Computed values

At the r2SCAN+rVV10 with HSE06 band edges level, a CaF2(110) [Fm-3m]/MgGeN2(010) [Pna2_1] stack shows a valence band step from MgGeN2 to CaF2 of -4.36 eV and a conduction band step from MgGeN2 to CaF2 of 0.965 eV.